PBEsol ΔSCF on r2SCAN+rVV10 geometries gives a Hf atom (bonded to 4 Cl, and to 2 O of the surface) of intact adsorbed HfCl4 on Si(111), with one OH on each top Si atom (coverage 0.87 per nm²) (remark: not checked against measurements; an idealized termination; less sure, as electrons probably drifted into a level that the hole pulls down; less sure for a transition metal in a compound) a ΔBE(Hf 4f7/2) vs. gas-phase HfCl4 (reference Hf bonded to 4 Cl) of -2.43 eV.